{"formula": "Zr3AlN (001) deposited on CuInTe2 (103)", "xc": "r2SCAN+rVV10 with HSE06 band edges", "remark": "this method failed a lab check: a barrier's change between two metals on one substrate", "n-type Schottky barrier height [eV]": 0.16, "p-type Schottky barrier height [eV]": 0.67}
{"formula": "CdSe (0001)/HfC interface", "xc": "r²SCAN", "specific interface energy γ_i [J m⁻²]": -0.41}
{"formula": "Si (110)/WSi2 interface", "xc": "r2SCAN with HSE06 band edges", "remark": "this method failed its lab check", "n-type Schottky barrier height [eV]": 0.57, "p-type Schottky barrier height [eV]": 0.55, "observed": "WSi2 on Si: Schottky barrier for electrons 0.67 eV (n-type, low doping), Schottky barrier for holes 0.43 eV (p-type Si)"}
{"formula": "Tm (0001)/CdTe (110)", "xc": "r2SCAN+rVV10", "smallest cross-interface atomic separation [Å]": 2.91, "interface dipole potential [eV]": -0.78}
{"formula": "YN (100)/BaNiO3 (11-20) junction", "xc": "r2SCAN+rVV10 with HSE06 band edges", "valence band step from BaNiO3 to YN [eV]": 2.51, "conduction band step from BaNiO3 to YN [eV]": 0.38}
{"formula": "interface between CuPd (110) and polar orthorhombic hafnia-type HfO2 (100)", "xc": "r2SCAN+rVV10", "vertical distance across the interface [Å]": 1.81}
{"formula": "N_Si substitutional impurity at the PtSi(110)∥Si(111) interface", "case": "areal density 1.3 × 10¹⁴ cm⁻²", "xc": "r²SCAN", "remark": "another sort of site lies lower; an idealized interface; this method failed its lab check", "ΔE vs. main interface site (Si site, PtSi atomic layer 1) [eV]": 0.00, "ΔE (substituting for Pt in PtSi atomic layer 2, relative to the main interface site) [eV]": -1.02, "site energy when replacing silicon in the interior of PtSi, with the main interface site taken as zero [eV]": 3.35, "site energy when replacing platinum in the interior of PtSi, with the main interface site taken as zero [eV]": 0.09}
{"formula": "Pnma CoB(110) on P4/nmm SrHBr(001)", "xc": "r2SCAN+rVV10 with HSE06 band edges", "remark": "this method failed a lab check: a barrier's change between two metals on one substrate", "n-type Schottky barrier height [eV]": 2.33, "p-type Schottky barrier height [eV]": 2.44}
{"formula": "WP2 (010)/BiTaO4 (110)", "xc": "r2SCAN+rVV10", "smallest cross-interface atomic separation [Å]": 1.58, "interface dipole potential [eV]": 1.00}
{"formula": "Ni3Ge (111)/TmAu (111)", "xc": "r2SCAN+rVV10", "work of separation [J m⁻²]": 3.03, "smallest cross-interface atomic separation [Å]": 2.59, "work function of Ni3Ge minus that of TmAu [eV]": 1.38}
{"formula": "amorphous La0.7Si0.3O1.65 on 4H-SiC", "xc": "r2SCAN with hybrid band edges", "remark": "a learned potential made the glass", "valence band discontinuity (barrier for holes) [eV]": 1.404}
{"formula": "SiGe (110)/Re3B interface", "xc": "r²SCAN", "specific interface energy γ_i [J m⁻²]": 1.39}